Computed values

N occupying the oxygen site in underdense a-InGaZnO4 (ρ = 5.24 g cm⁻³) (O position with first-shell Ga at 1.84, 1.84 Å and Zn at 2.04 Å in the undefected host, EF at the CB minimum, (1/2)N2 and (1/2)O2 as energy references) was studied in DD-PBE0 (remark: a learned potential made the glass; not checked against measurements, and a related check on crystals missed; a single hole may be bound too weakly; one site in one model), where its formation energy (charge 0) equals 4.43 eV.
Within HSE06 (relaxed in HSE06), a substitutional chlorine impurity (Cl_O) in an amorphous oxide of In and Ga in the atomic ratio 1:2 (O site with original O–Ga bond lengths of 1.88, 1.94, 2.03 and 2.07 Å, EF at the CBM, referenced to ½Cl2 and ½O2) (remark: a learned potential made the glass; not checked against measurements; one site in one model; includes a lasting rearrangement of the glass) is found to have a formation energy (charge +1) of 3.36 eV and a formation energy (charge -1) of 4.39 eV.
PH2 adsorbed on Al-terminated θ-CuAl2(001) was studied in rev-vdW-DF2 (remark: this method missed its lab check), where its formation energy (against PH3(g) and H2(g)) equals -0.88 eV.
an O vacancy near the interface of SiO2 on the polar faces of 4H-SiC (3.8 Å into the amorphous SiO2 from interface 2, the C face, (000-1), of 4H-SiC against SiO2, at a site bonded to 2 Si, Fermi level at the VBM of 4H-SiC, against O2 molecules) was studied in HISS (remark: one site in one model; not checked against measurements), where its formation energy (charge +2) equals 3.31 eV, its formation energy (charge +1) equals 5.71 eV and its formation energy (charge 0) equals 7.01 eV.